compound	symmetry	system	theory	remark	result
CrRh2	Cmcm	(010) surface, 13.7 Å film	HSE06	-	E_vac − E_F 4.85 eV
β2-Na₂ThF₆	-	neutral interstitial H atom, pure-element reservoirs, 27-atom supercell	SevenNet-0 (machine-learned potential)	-	energy of formation 2.05 eV
ordered Ga₀.₆Al₀.₄Sb	C2	-	PBEsol	-	volume per atom 28.8 Å³/atom
Ti6SnSb2	P-62m	-	r²SCAN+SOC	doubtful: it includes the strain energy of another functional's geometry	E_f -0.43 eV/atom
K₃NbSe₂Te₂	Fmm2	(110) slab, 20.2 Å slab	optPBE-vdW	-	ionisation energy 5.30 eV
Sc₃Rh₄Cu	R3̄m	-	PBEsol	-	elastic stiffness constant C33 260.7 GPa; elastic stiffness constant C44 47.34 GPa; ν (Hill average) 0.354; speed of sound (longitudinal, polycrystalline) 5.278 km s⁻¹; isotropic aggregate V_S 2.509 km s⁻¹; Debye temperature from elastic constants 339.9 K
La₄Ni₃Sb₈	Fmm2	Ga substitutional on Sb (site 3 of 3), site fraction 1/16	PBEsol	-	density of states within about 0.4 eV of the Fermi energy 0.551 states/eV per atom
Hf3TiN4	C2/m	C substituting for N (site 1 of 5), 1 in 24	PBEsol+DMFT	-	long-time d-shell moment in the paramagnet (maximum over sites) 0.174 Bohr magnetons; maximum short-time (τ = 0) d-shell moment 1.468 Bohr magnetons
In₇GaP₄As₄	R3m	neutral vacant P site (site 1 of 4), pure-element reservoirs, 48-atom supercell	vdW-DF	doubtful: it includes the strain energy of another functional's geometry	energy of formation 1.84 eV
Ti₃MoCo₂Si₂Ge	Pm	-	SevenNet-0 (machine-learned potential)	-	volume per atom 14.0 Å³/atom
Ca₃Au₄	R3̄	Ga substitutional on Au (site 1 of 3), site fraction 1/16	PBEsol	-	substitution energy 0.84 eV
Ta2MnRu	P4/mmm	-	PBEsol	-	cell parameter a 3.058 Å; cell parameter along the c axis 6.253 Å; ρ 14.71 g/cm3; ⟨d_NN⟩ 2.645 Å; separation of the closest pair of atoms 2.621 Å
BaSrSn2F12	R-3m	-	WC	doubtful: it includes the strain energy of another functional's geometry	BaSnF₆–SrSnF₆ mixing energy (R3̄m endmembers as reference) -1.654 meV atom⁻¹
thoreaulite (Ta₂SnO₆)	-	Bi substitutional on Ta, site fraction 1/8	HSE06	-	cell parameter a 17.34 Å; unit-cell edge length b 4.887 Å; cell parameter along the c axis 5.593 Å; mean dopant-site bond length (CN = 6) 2.081 Å; ΔV/V (per-atom volumes) 1.310 %
A15 V₃Co	-	Cr substitutional on vanadium, site fraction 1/24	r2SCAN	-	cell parameter a 4.609 Å; mean dopant-site bond length (CN = 14) 2.665 Å; ΔV/V (per-atom volumes) -0.457 %
Nb₈W₂Mo	C2/m	(001) slab, 12.2 Å slab	r2SCAN	-	E_vac − E_F 3.91 eV
Ti₅ZnAl₂	C2/m	Cd substitutional on Al, site fraction 1/8	LDA	doubtful: it includes the strain energy of another functional's geometry	substitution energy 1.01 eV
Ti₂Ni₂AlBi	I4̄2d	(110) slab, 6.2 Å slab	HSE06	doubtful: it includes the strain energy of another functional's geometry	γ_surf 1.87 J/m²
CaHf3N4	P63/mmc	-	optB88-vdW	doubtful: it includes the strain energy of another functional's geometry	E_f -1.93 eV/atom
NaIBr₂	P6₃/mmc	(112̄0) slab, 9.2 Å slab	HSE06	-	calculated direct gap E_g,dir 2.583 eV
YbCuSb	P6₃mc	(112̄0) slab, 6.7 Å slab	PBEsol	-	E_vac − E_F 3.76 eV
Ti₆W₃Co₂Ni	Cmmm	-	PBEsol	-	speed of sound (longitudinal, polycrystalline) 5.332 km s⁻¹; isotropic aggregate V_S 2.574 km s⁻¹; Debye temperature from elastic constants 355.6 K
Ag2Au2AsP3O8	Pm	-	optB88-vdW	doubtful: it includes the strain energy of another functional's geometry	E_f -0.92 eV/atom
Mg₂PdAl	P6₃/mmc	(0001) slab, 8.6 Å slab	r2SCAN	-	calculated band gap 0.00 eV